Task: estimate the DD-PBE0 on HSE06 geometries result for a F(O)-Lu(Hf) pair in monoclinic HfO₂ (space group P2₁/c) (defect charge -1, S = 1/2, O position (3 × Hf, d_avg = 2.08 Å), ~C1 point symmetry).
Answer: spin population summed over all F atoms 0.01 electrons, spin population summed over all Hf atoms 0.63 electrons, spin population summed over all Lu atoms 0.00 electrons and spin population summed over all O atoms 0.36 electrons